First-principles data

| crystal | system | method | remark | core-level Zr 3d5/2 binding energy (from the vacuum level of the adsorbate-free surface, calibrated to one measured line) [eV] |
|---|---|---|---|---|
| clean monoclinic ZrO2(001) slab | surface Zr atom (bonded to 6 O, and to Cl of the adsorbate; 1.1 Å below the adsorbate-free surface's top heavy atom) beside reacted SiMe3Cl (split into C3H9Si (on O) and Cl (on Zr)), θ = 0.93 nm⁻² | HSE06 ΔSCF on r²SCAN+rVV10 geometries | its lab check passed, but had no case like this; the surface is metastable, as it has a lower form; its calibration, in a metal, may not carry over; other products may be lower; less sure for a transition metal in a compound | 187.14 |